BiV3Zr2 (P63/mmc) by r2SCAN (remark: the magnetic order is undecided) -> magnetic moment 0.07 μB per atom
Fe5Ti4Gd (P4/m), (132) facet by r2SCAN -> surface energy 1.89 J/m²